r2SCAN gives heavily mercury-doped InAs (F-43m, 1.1×10²¹ dopant atoms/cm³ on 6.25% of the indium sites) (r2SCAN+rVV10 cell dimensions of the dopant-free crystal, periodic dopants in the neutral charge state, local point group -43m) (remark: not checked against measurements) a mean nearest-neighbour distance of mercury of 2.627 angstrom, an off-site displacement of the mercury atom of 0.00 angstrom and a mean bond distance between the atom to be replaced and its first neighbours in the perfect host crystal of 2.634 angstrom.